Computed values

DFT-HSE06 run on ScIn2GaO6 in Cm, neutral In vacancy (site 2 of 2), 30-atom cell, from the pure elements (remark: doubtful: it includes the strain energy of another functional's geometry) finished: defect formation enthalpy ΔH_f = 8.62 eV
DFT-r2SCAN run on trigonal Pd2CuAl3 (11-20) in P-3m1, 4.3 Å film finished: density of states N(E) averaged over approximately E_F ± 0.2 eV = 0.323 states/eV per atom
DFT-PBEsol run on tetragonal NbRu5Si4 in P4/mmm (remark: without LO-TO splitting) finished: highest optical phonon frequency at Γ = 458 cm⁻¹
HSE12 run on rhombohedral HfSnTaSe6 in R3 finished: density of states N(E) averaged over approximately E_F ± 0.4 eV = 0.164 states/eV per atom
DFT-r2SCAN run on tetragonal TiNbGe in P4/nmm finished: density of states N(E) averaged over approximately E_F ± 0.4 eV = 0.643 states/eV per atom
DFT-PBEsol run on triclinic Ge6SSe3Te2 in P1, point defect Sb(Te) (site 2 of 2), 1 in 8 finished: unit-cell parameter a = 4.065 Å, b lattice parameter = 7.912 Å, length of lattice vector c = 8.908 Å, average distance from the dopant site to its 6 nearest neighbors = 2.846 Å, change in average atomic volume = -0.502 %
DFT-r2SCAN run on monoclinic MgZn7S5Se3 in Cm, point defect Br(S) (site 3 of 5), 1 in 10 finished: unit-cell parameter a = 26.61 Å, b lattice parameter = 3.957 Å, length of lattice vector c = 6.834 Å, average distance from the dopant site to its 4 nearest neighbors = 2.680 Å, change in average atomic volume = 2.943 %
MS0 run on 1T-titanium(IV) sulfide, point defect Fe(Ti), 1 in 9 (remark: doubtful: it includes the strain energy of another functional's geometry) finished: substitution energy E_sub = 3.72 eV